DFT results

Crystal, Symmetry, Case, Functional, Remark, Result
Ca3GaAs3, No. 62, at 600 K, r2SCAN, -, median speed (heat carriers along the worst direction) 2.0 km/s; median lifetime (heat carriers along the worst direction) 4.2 ps
YAuSe2, No. 113, -, r2SCAN, has imaginary modes, most imaginary phonon frequency -7 cm-1; highest phonon frequency 227 cm-1; highest longitudinal phonon frequency at gamma 224 cm-1
calcium titanium trioxide (CaTiO3), No. 167, -, r2SCAN, has imaginary modes, most imaginary phonon frequency -122 cm-1; highest phonon frequency 835 cm-1
Zr3TiN4, No. 166, -, r2SCAN, without LO-TO splitting, highest zone-center phonon frequency 527 cm-1
magnesium titanium phosphate (MgTi4(PO4)6), No. 148, electron transport, HSE06 + SOC, "The electrons are so heavy that they may hop rather than move in bands, which the calculation assumes", Seebeck coefficient at 600 K (doping 1e+18 per cm³) -824 μV/K; Seebeck coefficient at 600 K (doping 1e+19 per cm³) -626 μV/K; Seebeck coefficient at 600 K (doping 1e+20 per cm³) -427 μV/K; Seebeck coefficient at 600 K (doping 1e+21 per cm³) -230 μV/K
K2SiP2, Ibam, -, r2SCAN+rVV10, -, "rms displacement at 298 K (K, a) 0.145 Å; rms displacement at 298 K (K, b) 0.145 Å; rms displacement at 298 K (K, c) 0.153 Å; rms displacement at 298 K (Si, a) 0.106 Å; rms displacement at 298 K (Si, b) 0.108 Å; rms displacement at 298 K (Si, c) 0.094 Å"
GaAlTeO6, No. 102, at 600 K, r2SCAN, -, median free path (heat carriers) 33 nm; median speed (heat carriers) 4.4 km/s; median lifetime (heat carriers) 6.1 ps
gadolinium chromate(V) (GdCrO4), No. 98, -, r2SCAN+U and HSE06, -, elastic constant (C11) 222 GPa; elastic constant (C12) 57.0 GPa; elastic constant (C13) 88.2 GPa; elastic constant (C33) 312 GPa; elastic constant (C44) 46.7 GPa; elastic constant (C66) 13.6 GPa